B at the Σ9 (221)[1-10] symmetric tilt grain boundary in bcc W, substituting for W, 1.11 solute atoms per nm² by PBEsol + Landauer transport (remark: the same calculation in r2SCAN missed its lab check on pure metals' clean boundaries; may not be converged) → excess specific resistance relative to the clean boundary 0.12 fΩ m², AR 1.80 fΩ m², mean electron reflectance 62.3 %, ballistic Landauer conductance per unit area 0.3460 ×10¹⁵ S/m²
Ag guest atoms at the symmetric (20-21)[1-210] tilt boundary of hcp Ru, substituting for Ru, 1.39 solute atoms per nm² by PBEsol + Landauer transport (remark: the same calculation in r2SCAN missed its lab check on pure metals' clean boundaries; may not be converged) → excess specific resistance relative to the clean boundary 0.065 fΩ m², AR 0.537 fΩ m², mean electron reflectance 44.5 %, ballistic Landauer conductance per unit area 0.8293 ×10¹⁵ S/m²
Ag at the Σ3 (110) twist grain boundary in bcc Mo, substituting for Mo, 4.75 solute atoms per nm² by LAK + Landauer transport (remark: the same calculation in r2SCAN missed its lab check on pure metals' clean boundaries; may not be converged) → excess specific resistance relative to the clean boundary 0.314 fΩ m², AR 1.11 fΩ m², mean electron reflectance 55.2 %, ballistic Landauer conductance per unit area 0.4986 ×10¹⁵ S/m²
Ru at the Σ3(112)[1-10] symmetric tilt GB in fcc Rh, substituting for Rh, 2.83 solute atoms per nm² by r2SCAN + Landauer transport (remark: this method missed its lab check on pure metals' clean boundaries; the solute hardly binds there; the solute's site lies off the boundary plane; may not be converged) → excess specific resistance relative to the clean boundary 0.031 fΩ m², AR 0.398 fΩ m², mean electron reflectance 47.9 %, ballistic Landauer conductance per unit area 1.204 ×10¹⁵ S/m²
Zn occupying the Cu site at the (211) twin boundary in θ-CuAl<sub>2</sub>, 2.71 solute atoms per nm² by PBEsol + Landauer transport (remark: the same calculation in r2SCAN missed its lab check on pure metals' clean boundaries; may include another fault beside the boundary; may not be converged) → excess specific resistance relative to the clean boundary 0.022 fΩ m², AR 0.889 fΩ m², mean electron reflectance 46.7 %, ballistic Landauer conductance per unit area 0.5258 ×10¹⁵ S/m²
Ta at the Σ11 (332)[1-10] symmetric tilt grain boundary in fcc Cu, substituting for Cu, 3.34 solute atoms per nm² by LAK + Landauer transport (remark: the same calculation in r2SCAN missed its lab check on pure metals' clean boundaries; may not be converged) → excess specific resistance relative to the clean boundary 0.293 fΩ m², AR 0.479 fΩ m², mean electron reflectance 35.0 %, ballistic Landauer conductance per unit area 0.7293 ×10¹⁵ S/m²